Simulation summary

| Formula | Case | Functional | Remark | Result |
|---|---|---|---|---|
| a free-standing (100) film of 8 cation layers cut from tetragonal (P42/nmc) HfO2 | indexed on a 3.6 × 3.6 × 5.2 Å cell, with 1 × (O replaced by NH) on each face per 37 Å² cell | PBEsol on r2SCAN+rVV10 geometries | not checked against measurements; the film left that phase as it relaxed, and what it became depends on the search | excess energy per surface area (mean of both faces, relative to the crystal and free NH3 and H2O at 0 K) 1.710 J/m²; energy relative to the bulk monoclinic (P21/c) phase and free NH3 and H2O at 0 K 625.5 meV per cation |
| isolated slab with 6 metal-atom layers built from bulk P42/nmc Hf0.5Zr0.5O2 in the (001) orientation | indexed on a 3.6 × 3.6 × 5.2 Å cell, Hf and Zr in alternate planes, with 1 H2O taken up on each face per 26 Å² cell | r2SCAN on r2SCAN+rVV10 geometries | not checked against measurements; the film left that phase as it relaxed, and what it became depends on the search | excess energy per surface area (mean of both faces, relative to the crystal and free H2O at 0 K) 0.179 J/m²; energy relative to the bulk monoclinic (P21/c) phase and free H2O at 0 K 161.4 meV per cation |
| slab model of the orthorhombic Pca21 ZrO2 (001) surface (free-standing, 6 cation layers) | polar axis c, with 3 H2O taken up on each face per 27 Å² cell, faces named by its polarization as cut | LDA on r2SCAN+rVV10 geometries | not checked against measurements; the film left that phase as it relaxed, and what it became depends on the search | excess energy per surface area (mean of both faces, relative to the crystal and free H2O at 0 K) -1.115 J/m²; energy relative to the bulk monoclinic (P21/c) phase and free H2O at 0 K -269.6 meV per cation |
| a free-standing (0001) film of 6 cation layers cut from wurtzite (P63mc) AlN | 2×2 cell, with 2 × (OH⁻ added on the positive face and H⁺ added on the negative face) per 33 Å² cell | r2SCAN on r2SCAN+rVV10 geometries | not checked against measurements; unsure, as the film's gap is nearly or fully closed in r2SCAN+rVV10; includes the effect of the field from its faces' net charge | excess energy per surface area (mean of both faces, relative to the crystal and free H2O at 0 K) 0.922 J/m²; energy relative to the bulk wurtzite (P63mc) phase and free H2O at 0 K 159.8 meV per cation; energy change from the bare film (per pair of charges put on the faces, taking up H2O, negative if favorable) -6.051 eV |